Computed values

Q: What does LDA give for ordered Ta0.5Nb0.5Fe2Pt [P4/mmm, #123] (1 + 1 superlattice)?
A: The magnetization M is 0.7 μB/atom.

Task: estimate the BEEF-vdW result for Ca2Co3Pb [R-3m, #166].
Answer: magnetization M 0.6 μB/atom

Q: What does HSE give for CrWMn2O8 [C2/m, #12] (2 + 2 superlattice)?
A: The magnetization M is 0.8 μB/atom.

Q: What does GGA-PBEsol give for CoPtCu [C2/m, #12]?
A: The magnetization M is 0.6 μB/atom.

Q: What does optPBE-vdW give for W8CoNi [P4/m, #83] (1 + 1 superlattice)?
A: The magnetization M is 0.2 μB/atom.

Q: What does WC give for Li2MnBr4 [Cmmm, #65]?
A: The magnetization M is 0.7 μB/atom.

Task: estimate the BLYP result for FeNi4 [I4/m].
Answer: magnetization M 1.0 μB/atom
As measured, FeNi4 (fcc, Fm-3m) has a saturation moment per atom of 1 μB (0 K).

Q: What does HSE give for B2 MnRh?
A: The magnetization M is 2.3 μB/atom.

Task: estimate the GGA-PBEsol result for TiMnCo4Sn2 [P4/mmm, #123] (1 + 1 superlattice).
Answer: magnetization M 0.9 μB/atom

Task: estimate the MVS result for Y2FeAu [P4/mmm, #123] (remark: doubtful).
Answer: magnetization M 0.5 μB/atom

Task: estimate the r²SCAN result for LaYMnRh2 [Pmmn, #59] (2 + 2 superlattice).
Answer: magnetization M 0.9 μB/atom

Q: What does r²SCAN give for Mg4CoCu3 [P4/mmm, #123]?
A: The magnetization M is 0.2 μB/atom.

Task: estimate the HSE result for CoCuAuNi2 [P4mm, #99] (1 + 1 superlattice).
Answer: magnetization M 0.7 μB/atom

Q: What does OFR2 give for CoPt3Al2 [Cm]?
A: The magnetization M is 0.2 μB/atom.

Q: What does GGA-PBEsol give for VAu2 [Immm, #71]?
A: The magnetization M is 0.6 μB/atom.

Q: What does WC give for ordered CeSeBr0.5Cl0.5 [P-4m2, #115] (1 + 1 superlattice)?
A: The magnetization M is 0.3 μB/atom.